DFT results

With r2SCAN meta-GGA, we obtain for clinoenstatite (MgSiO3) in P21/c a direction-averaged coefficient of linear thermal expansion (CLTE) at 300 K of 8.5 ppm/°C, a mean coefficient of linear thermal expansion from 300 to 1000 K of 10.3 ppm/°C, a direction-averaged linear thermal expansivity at 300 K from a full quasi-harmonic calculation of 9.0 ppm/°C, a thermodynamic Gruneisen parameter (300 K) of 1.05, a thermal pressure coefficient at 300 K of 2.7 MPa/K and a ZPE-induced relative change in equilibrium volume of 0.92 % of volume. As measured, it has a linear thermal expansion coefficient of 8.9 10⁻⁶/K (clinoenstatite, 293 to 873 K). As measured, MgSiO3 (orthorhombic) has a Grüneisen parameter of 0.926 (298 K, from measured expansion, bulk modulus and heat capacity).

With r2SCAN + spin-orbit coupling, we obtain for hole carriers in BaBeO₄Si in Cm a Seebeck coefficient at 900 K and a carrier concentration of 1e+18 cm⁻³ of 807 μV/K, a Seebeck coefficient at 900 K and a carrier concentration of 1e+19 cm⁻³ of 608 μV/K, a Seebeck coefficient at 900 K and a carrier concentration of 1e+20 cm⁻³ of 410 μV/K and a Seebeck coefficient at 900 K and a carrier concentration of 1e+21 cm⁻³ of 215 μV/K.

Calculations on luzonite-type In₀.₂₅Ga₀.₇₅As with r2SCAN+rVV10 yield an average on-site harmonic force constant for indium of 157 N/m, an average on-site harmonic force constant for gallium of 144 N/m and an average on-site harmonic force constant for arsenic of 174 N/m.

Calculations on HoLiO₈W₂ in P2/c with r2SCAN meta-GGA yield a phonon cutoff frequency of 935 cm⁻¹, a zone-center wavenumber ν_LO of the highest longitudinal mode of 935 cm⁻¹, a ⟨ω_ph⟩ of 382 cm⁻¹, a first-moment Debye temperature of 733 K, a largest gap in the phonon spectrum of 18 cm⁻¹ and a zero-point vibrational energy of 71.1 meV atom⁻¹.

Calculations on free carriers (electrons) in MgO₆Sc₂Sn in R3 with r2SCAN + spin-orbit coupling yield a Seebeck coefficient at 900 K and a carrier concentration of 1e+18 cm⁻³ of -571 μV/K, a Seebeck coefficient at 900 K and a carrier concentration of 1e+19 cm⁻³ of -374 μV/K, a Seebeck coefficient at 900 K and a carrier concentration of 1e+20 cm⁻³ of -187 μV/K and a Seebeck coefficient at 900 K and a carrier concentration of 1e+21 cm⁻³ of -58 μV/K.

With r2SCAN+rVV10, we obtain for InSeTe in P2₁/c (remark: without LO-TO splitting) a top zone-centre optical mode of 198 cm⁻¹.

Calculations on chalcopyrite cadmium tin diarsenide with HSE06 + spin-orbit coupling yield an intrinsic carrier density at 300 K of 5.4e+15 per cm³, an intrinsic carrier density at 600 K of 2.4e+17 per cm³ and an intrinsic carrier density at 900 K of 1.2e+18 per cm³.

With r2SCAN meta-GGA, we obtain for AlNbO₅Sr in C2/c a ν of the strongest IR band of 301 cm⁻¹, an integrated IR intensity (strongest peak) of 1279 km/mol, a sum of IR intensities of 10669 km/mol and a highest LO frequency of the IR-active modes of 865 cm⁻¹.

With r2SCAN meta-GGA, we obtain for tungstic oxide in P2₁/c a static dielectric constant ε_0 of 73.5. In experiments on WO3 (monoclinic, P21/c), the static permittivity is 1000 (298 K, approximate value).

Calculations on holes in AgCuAl2Te4 in I-4 with r2SCAN + spin-orbit coupling yield a maximum PF/τ at 300 K of 6.3 ×10¹⁰ W/(m K² s), a maximum PF/τ at 600 K of 20 ×10¹⁰ W/(m K² s) and a maximum PF/τ at 900 K of 36 ×10¹⁰ W/(m K² s).

Calculations on Ca₂MgMoO₆ in P2₁/c with r2SCAN meta-GGA yield an rms atomic displacement of calcium per Cartesian direction at 0 K of 0.049 Å, an rms atomic displacement of magnesium per Cartesian direction at 0 K of 0.048 Å, an rms atomic displacement of molybdenum per Cartesian direction at 0 K of 0.031 Å and an rms atomic displacement of oxygen per Cartesian direction at 0 K of 0.056 Å.

Calculations on Ni2TaGa in Fm-3m with r2SCAN meta-GGA yield a lattice vibrational free energy at 50 K of 27 meV atom⁻¹, a lattice vibrational free energy at 100 K of 22 meV atom⁻¹, a lattice vibrational free energy at 200 K of 1 meV atom⁻¹, a lattice vibrational free energy at 298 K of -31 meV atom⁻¹, a lattice vibrational free energy at 600 K of -174 meV atom⁻¹ and a lattice vibrational free energy at 1000 K of -423 meV atom⁻¹.